First-principles data

When a tetragonal ordered In₀.₈Ga₀.₂Bi(100) slab (I4̄m2) (7.2-Å-thick slab) is calculated with DFT-r2SCAN, the electron affinity is 4.17 eV.